We ran r2SCAN on Al2 N1 Si1 Zr5 (#12) (spin-orbit: if heavy) and found that its resistivity at 300 K of a square wire 8 nm wide in r2SCAN, with any correction for spin-orbit coupling is 110.0 μΩ cm.
We ran r2SCAN on Mo5 Rh2 Ti3 (#123) (spin-orbit: if heavy) and found that its resistivity at 300 K of a square wire 8 nm wide in r2SCAN, with any correction for spin-orbit coupling is 43.8 μΩ cm.
When Sc3O4 (Pm-3m) (spin-orbit: if heavy) is calculated with r2SCAN, the resistivity at 300 K of a square wire 8 nm wide in r2SCAN, with any correction for spin-orbit coupling is 30.1 μΩ cm.
We ran r2SCAN on B4 O1 Sc3 (#44) and found that its resistivity at 300 K of a square wire 8 nm wide in r2SCAN, with any correction for spin-orbit coupling is 22.7 μΩ cm, its Drude lifetime of the electrons at 300 K in r2SCAN, with any correction for spin-orbit coupling is 17.7 fs, its phonon-limited resistivity at 77 K by Ziman's formula in r2SCAN, with any correction for spin-orbit coupling is 1.36 μΩ cm, its plasma energy in r2SCAN, with any correction for spin-orbit coupling is 3.46 eV, its rise of the phonon-limited resistivity with temperature at 300 K is 0.477 % per K and its ratio of the highest to the lowest resistivity by direction in r2SCAN, with any correction for spin-orbit coupling is 39.99.
We ran r2SCAN on ReB2-type ruthenium diboride (spin-orbit: if heavy) and found that its resistivity at 300 K of a square wire 8 nm wide in r2SCAN, with any correction for spin-orbit coupling is 19.5 μΩ cm.
When B8 Be2 Ti5 (#38) (spin-orbit: if heavy) is calculated with r2SCAN, the resistivity at 300 K of a square wire 8 nm wide in r2SCAN, with any correction for spin-orbit coupling is 20.8 μΩ cm.
When CaCu2Si (P63/mmc) (spin-orbit: if heavy) is calculated with r2SCAN, the resistivity at 300 K of a square wire 8 nm wide in r2SCAN, with any correction for spin-orbit coupling is 18.0 μΩ cm.
We ran r2SCAN on N1 Rh1 Ru1 Y4 Zr1 (#5) (spin-orbit: if heavy) and found that its resistivity at 300 K of a square wire 8 nm wide in r2SCAN, with any correction for spin-orbit coupling is 167.9 μΩ cm.
We ran r2SCAN on B4 C1 Ti3 (#166) (spin-orbit: if heavy) and found that its resistivity at 300 K of a square wire 8 nm wide in r2SCAN, with any correction for spin-orbit coupling is 33.9 μΩ cm.
When B4 Sc3 Se1 (#187) (spin-orbit: if heavy) is calculated with r2SCAN, the resistivity at 300 K of a square wire 8 nm wide in r2SCAN, with any correction for spin-orbit coupling is 22.5 μΩ cm.
When Na4 O1 Pd2 (#139) (spin-orbit: if heavy) is calculated with r2SCAN, the resistivity at 300 K of a square wire 8 nm wide in r2SCAN, with any correction for spin-orbit coupling is 20.4 μΩ cm.
We ran r2SCAN on Sc3S4 (Cmmm) (spin-orbit: if heavy) and found that its resistivity at 300 K of a square wire 8 nm wide in r2SCAN, with any correction for spin-orbit coupling is 45.0 μΩ cm.
We ran r2SCAN on Ge1 Ni3 (#59) (spin-orbit: if heavy) and found that its resistivity at 300 K of a square wire 8 nm wide in r2SCAN, with any correction for spin-orbit coupling is 17.0 μΩ cm.
We ran r2SCAN on ScTiBe2Ge2 (P-3m1) (spin-orbit: if heavy) and found that its resistivity at 300 K of a square wire 8 nm wide in r2SCAN, with any correction for spin-orbit coupling is 33.8 μΩ cm.
We ran r2SCAN on MgV2B6 (R-3m) (spin-orbit: if heavy) and found that its resistivity at 300 K of a square wire 8 nm wide in r2SCAN, with any correction for spin-orbit coupling is 50.0 μΩ cm.
We ran r2SCAN on Al1 Mg3 O2 (#194) (spin-orbit: if heavy) and found that its resistivity at 300 K of a square wire 8 nm wide in r2SCAN, with any correction for spin-orbit coupling is 14.5 μΩ cm.
We ran r2SCAN on H1 O8 Sr9 (#139) (spin-orbit: if heavy) and found that its resistivity at 300 K of a square wire 8 nm wide in r2SCAN, with any correction for spin-orbit coupling is 93.5 μΩ cm.
We ran r2SCAN on Ag9 C3 Ti4 (#166) (spin-orbit: if heavy) and found that its resistivity at 300 K of a square wire 8 nm wide in r2SCAN, with any correction for spin-orbit coupling is 16.5 μΩ cm.
When B8 O3 Sc7 (#166) (spin-orbit: if heavy) is calculated with r2SCAN, the resistivity at 300 K of a square wire 8 nm wide in r2SCAN, with any correction for spin-orbit coupling is 46.2 μΩ cm.
We ran r2SCAN on Sc2TiN3 (I4/mmm) and found that its resistivity at 300 K of a square wire 8 nm wide in r2SCAN, with any correction for spin-orbit coupling is 25.5 μΩ cm, its Drude lifetime of the electrons at 300 K in r2SCAN, with any correction for spin-orbit coupling is 10.6 fs, its phonon-limited resistivity at 77 K by Ziman's formula in r2SCAN, with any correction for spin-orbit coupling is 1.50 μΩ cm, its plasma energy in r2SCAN, with any correction for spin-orbit coupling is 5.00 eV, its rise of the phonon-limited resistivity with temperature at 300 K in r2SCAN, with any correction for spin-orbit coupling is 0.447 % per K and its ratio of the highest to the lowest resistivity by direction is 1.44.
When B2 N2 Sc1 Zr2 (#166) (spin-orbit: if heavy) is calculated with r2SCAN, the resistivity at 300 K of a square wire 8 nm wide in r2SCAN, with any correction for spin-orbit coupling is 27.2 μΩ cm.
When Ti2SiC MAX phase (spin-orbit: if heavy) is calculated with r2SCAN, the resistivity at 300 K of a square wire 8 nm wide in r2SCAN, with any correction for spin-orbit coupling is 26.8 μΩ cm.
We ran r2SCAN on B1 C5 Y1 (#38) (spin-orbit: if heavy) and found that its resistivity at 300 K of a square wire 8 nm wide in r2SCAN, with any correction for spin-orbit coupling is 37.8 μΩ cm.
We ran r2SCAN on Al1 B4 Y1 (#65) (spin-orbit: if heavy) and found that its resistivity at 300 K of a square wire 8 nm wide in r2SCAN, with any correction for spin-orbit coupling is 17.0 μΩ cm.